Calculated properties

formula	space group	system	method	remark	result
Rh(PF3)2 adsorbate on the Al/Rh-terminated RhAl(110) facet	-	-	rev-vdW-DF2	this method missed its lab check	formation energy (against Rh(s), HF(g), PH3(g) and H2(g)) -5.35 eV
a-InGaZnO4 at a low density of 5.53 g/cm³	-	O atom (neighbours Ga at 1.81 Å (which has 4 O), Zn at 1.90 Å (4 O), Zn at 1.93 Å (4 O); 3.65 Å from the defect) at an O vacancy holding one H (charge 0; as H on metal; the missing O was bonded to 1 In, 2 Ga and 1 Zn; nearest metals Ga at 1.8 Å, In at 2.5 Å, Ga at 2.6 Å, Zn at 2.6 Å and Zn at 3.3 Å)	r²SCAN	a learned potential made the glass; it may ionize in a larger cell; this form is never the stable one in HSE06	net s spin on the atom (in its PAW sphere) 0.007 electrons; net p spin on the atom (in its PAW sphere) 0.050 electrons
wurtzite GaN with Mg on 4.17% of the cation sites and O on 4.17% of the anion sites	-	stress-free, one quasi-random Ga46Mg2N46O2 cell, single domain	GGA-PBEsol	not checked against measurements	piezoelectric constant e33 0.79 C/m²; piezoelectric constant e31 -0.44 C/m²; piezoelectric constant e15 -0.30 C/m²; piezoelectric constant e31,f of a clamped film -0.65 C/m²
pentamolybdenum trisilicide	I4/mcm	Si on the Mo site, the 16k Mo site	PBEsol + dilute-defect thermodynamics	not checked against measurements	effective formation energy at low temperature (stoichiometric crystal) 2.15 eV
tetragonal polymorph of HfO2 (P42/nmc) with 6.25% of its cation sites taken by La and 6.25% by Nb	-	stress-free, one quasi-random Hf28La2Nb2O64 cell	HSE06 on r2SCAN+rVV10 geometries	the same calculation in r2SCAN+rVV10 missed its lab check; the tetragonal cell is distorted, and is tetragonal only on average	energy relative to the polar Pca21 phase 32.1 meV per formula unit
reactant complex (RC) for SiCl3(CH2CH2CH3) + Si(OH)(OSiH3)3 → Si(OSiH3)3(OSiCl2(CH2CH2CH3)) + HCl (gas phase)	-	singlet; second reactant: a molecular model of a lone silanol; surface modeled: silica	PBE0-D3(BJ)//ωB97X-D3(BJ)	not checked against measurements	enthalpy at 298 K relative to the separated reactants -25.6 kJ/mol
C40 niobium disilicide	P6222	r2SCAN structure	LAK + Boltzmann transport with a constant relaxation time	the same calculation in r2SCAN missed its lab check on Hall coefficients for a constant mean free path; the mean Hall coefficient's sign depends on the scattering that is assumed	ordinary weak-field Hall coefficient at 295 K (negative if electron-like) (field along a) -2.10 ×10⁻¹⁰ m³/C; ordinary weak-field Hall coefficient at 295 K (negative if electron-like) (field along c) 3.06 ×10⁻¹⁰ m³/C; ordinary weak-field Hall coefficient at 295 K (negative if electron-like) (averaged over directions) -0.382 ×10⁻¹⁰ m³/C
H-WSTe-on-WSe2 bilayer (AbA CbC, upper layer S-W-Te from the interface outward)	-	sites lettered from the bottom, anions in capitals, strained to a common lattice	rev-vdW-DF2	not checked against measurements	electrostatic potential step (vacuum above minus below) 1313.3 mV; interlayer shear mode of rigid layers 12.8 cm-1; interlayer breathing mode of rigid layers 24.1 cm-1
Si vacancy near the interface of SiO2 on the polar faces of 4H-SiC (model 4)	-	3.8 Å into the 4H-SiC from interface 2, the C face, (000-1), of 4H-SiC against SiO2, at a site bonded to 4 C, Fermi level at the VBM of 4H-SiC, against Si	r²SCAN	one site in one model; not checked against measurements	formation energy (charge -1) 8.57 eV; formation energy (charge -2) 10.52 eV; formation energy (charge -3) 12.94 eV; formation energy (charge -4) 15.85 eV
Y-substituted polar orthorhombic Hf0.5Zr0.5O2 with Y on 12.5% of cation sites and 3.12% of the O sites vacant to compensate it	-	stress-free, one quasi-random Hf14Zr14Y4O62 cell, single domain, axis 1 the long one and 3 along the polarization as counted from fluorite	r²SCAN	not checked against measurements	elastic constant C11 322 GPa; elastic constant C22 378 GPa; elastic constant C33 382 GPa; elastic constant C23 130 GPa; elastic constant C13 107 GPa; elastic constant C12 137 GPa
reaction TaI5(g) + 7/3 [AlCl3]2(g) + 7 H2(g) → Al3Ta(s) + 5/3 AlI3(g) + 14 HCl(g)	-	-	ωB97M-V with measured sublimation enthalpies and rev-vdW-DF2's formation energy of the solid	this method missed its lab check	reaction enthalpy at 298 K 14.26 eV
amorphous Al2O3 with 7.2 OH groups/nm²	-	Hf atom (in Cl3Hf; bonded to 3 Cl, and to 3 O of the surface) of the adsorbed product of the step O-H* + HfCl4 → O-HfCl3* + HCl, coverage 0.90 per nm²	r2SCAN on r2SCAN+rVV10 geometries	one small patch, and a learned potential made the glass; the surface is metastable, as it has a lower form; the product may have lower forms	Bader charge of Hf (ground state) 2.53 e; Bader charge of Hf (with the core hole, counting its charge) 2.58 e; adsorbate's gain of Bader electrons with the core hole (which overstates the charge transfer) 0.44